DFT results

Task: estimate the GGA-PBEsol result for AuCu3Sn4 (C2/m).
Answer: density of states within about 0.2 eV of the Fermi level 0.316 states/eV per atom

Task: estimate the GFN1-xTB (tight binding) result for Cu3AuCl4 (I4/mmm).
Answer: density of states within about 0.2 eV of the Fermi level 0.067 states/eV per atom, shear modulus (Hill average) 15.17 GPa, Young's modulus (Hill average) 42.79 GPa, elastic constant C11 109.4 GPa, elastic constant C12 73.67 GPa and elastic constant C13 58.32 GPa

Task: estimate the GGA-PBE result for trigonal TiMoC (P3m1, no. 156) (+2.4% biaxial strain in (10-10), no Poisson relaxation).
Answer: density of states within about 0.2 eV of the Fermi level 0.630 states/eV per atom, mean Fermi velocity 1.827 10⁵ m/s, energy relative to the unstrained cell 19.91 meV/atom and mean in-plane stress, positive in tension 10.71 GPa

Task: estimate the GGA-PBEsol result for orthorhombic Ag2InSn (Cmmm, no. 65) (remark: doubtful).
Answer: density of states within about 0.2 eV of the Fermi level 0.305 states/eV per atom

Q: What does GGA-PBEsol give for hexagonal TlIn2 (P6/mmm, no. 191) (at the lattice parameters of TlBi2) (remark: doubtful)?
A: The density of states within about 0.2 eV of the Fermi level is 0.529 states/eV per atom and the mean Fermi velocity is 9.131 10⁵ m/s.

Task: estimate the GGA-PBEsol result for hexagonal tin monosulfide (SnS) (P63/mmc, no. 194).
Answer: density of states within about 0.2 eV of the Fermi level 0.203 states/eV per atom, mean Fermi velocity 6.519 10⁵ m/s and energy relative to the Cmcm structure 109.0 meV/atom

Task: estimate the r²SCAN result for hexagonal TiMoCo6 (P-6m2, no. 187) (+1.2% (0001) biaxial strain).
Answer: density of states within about 0.2 eV of the Fermi level 0.824 states/eV per atom, energy relative to the unstrained cell 5.461 meV/atom and mean in-plane stress, positive in tension 6.184 GPa

Task: estimate the GGA-PBEsol result for half-Heusler magnesium silver antimonide (+2.4% biaxial strain in (001), no Poisson relaxation).
Answer: density of states within about 0.2 eV of the Fermi level 0.177 states/eV per atom, mean Fermi velocity 7.114 10⁵ m/s, energy relative to the unstrained cell 10.94 meV/atom and mean in-plane stress, positive in tension 3.014 GPa

Q: What does GGA-PBE give for orthorhombic BaPd2SbBi (Pmm2, no. 25) (+2.4% (001) biaxial strain)?
A: The density of states within about 0.2 eV of the Fermi level is 0.569 states/eV per atom, the energy relative to the unstrained cell is 7.354 meV/atom and the mean in-plane stress, positive in tension is 1.827 GPa.

Q: What does GGA-PBE give for AuAg2In2 (Aea2) (at 8 GPa) (remark: doubtful)?
A: The density of states within about 0.2 eV of the Fermi level is 0.367 states/eV per atom.

Q: What does LAK give for AgCuCoSn (F-43m)?
A: The density of states within about 0.2 eV of the Fermi level is 0.276 states/eV per atom, the mean Fermi velocity is 8.519 10⁵ m/s, the spin polarisation near the Fermi level is -16.52 % and the largest spin moment on one atom is 1.775 μB.

Task: estimate the PW91 result for cubic zinc arsenide (Zn3As2) (Pn-3m, no. 224) (at 3 GPa) (remark: doubtful).
Answer: density of states within about 0.2 eV of the Fermi level 0.158 states/eV per atom

Task: estimate the PBEsol+SOC result for a sheet of FeSe (remark: doubtful).
Answer: density of states within about 0.2 eV of the Fermi level 0.697 states/eV per atom

Task: estimate the WC result for orthorhombic CoNiSi2 (Pmm2, no. 25).
Answer: density of states within about 0.2 eV of the Fermi level 0.382 states/eV per atom, mean Fermi velocity 3.840 10⁵ m/s, spin polarisation near the Fermi level -23.65 % and largest spin moment on one atom 0.306 μB

Task: estimate the GGA-PBEsol result for monoclinic HfTi2NbN4 (P2/m, no. 10).
Answer: density of states within about 0.2 eV of the Fermi level 0.413 states/eV per atom

Task: estimate the SCAN result for monoclinic Fe2PtNi (P2/m, no. 10).
Answer: density of states within about 0.2 eV of the Fermi level 0.775 states/eV per atom, mean Fermi velocity 3.566 10⁵ m/s, spin polarisation near the Fermi level -59.51 % and largest spin moment on one atom 2.983 μB

Task: estimate the GGA-PBEsol result for cubic TiRuAgAl (F-43m, no. 216).
Answer: density of states within about 0.2 eV of the Fermi level 0.746 states/eV per atom and mean Fermi velocity 3.675 10⁵ m/s

Q: What does LDA give for monoclinic TaMoSe4 (Pm, no. 6) (at the lattice parameters of TaMoS4)?
A: The density of states within about 0.2 eV of the Fermi level is 0.541 states/eV per atom.

Q: What does GGA-PBE give for rhombohedral TaHfCN (R3m, no. 160)?
A: The density of states within about 0.2 eV of the Fermi level is 0.291 states/eV per atom and the mean Fermi velocity is 7.869 10⁵ m/s.

Q: What does GGA-PBE give for rocksalt niobium carbide (Fm-3m, no. 225)?
A: The density of states within about 0.2 eV of the Fermi level is 0.360 states/eV per atom, the mean Fermi velocity is 8.181 10⁵ m/s, the Drude plasma energy (mean over directions) is 7.602 eV and the resistivity times mean free path, ρλ (mean over directions) is 7.043 10⁻¹⁶ Ω m².

Q: What does GGA-PBE give for FeB-type titanium monosilicide (-1.2% [010] uniaxial strain)?
A: The density of states within about 0.2 eV of the Fermi level is 0.325 states/eV per atom, the energy relative to the unstrained cell is 1.558 meV/atom and the uniaxial stress, positive in tension is -2.506 GPa.

Q: What does GGA-PBE give for orthorhombic MoPt (Pmma, no. 51)?
A: The density of states within about 0.2 eV of the Fermi level is 0.706 states/eV per atom and the mean Fermi velocity is 3.808 10⁵ m/s.

Task: estimate the GGA-PBE result for ScTaC2 (P63/mmc).
Answer: density of states within about 0.2 eV of the Fermi level 0.143 states/eV per atom

Task: estimate the PBE+D3(BJ) result for cubic MgAg2Al (Fm-3m, no. 225) (at the lattice parameters of MgAg2Cd).
Answer: density of states within about 0.2 eV of the Fermi level 0.226 states/eV per atom and mean Fermi velocity 13.04 10⁵ m/s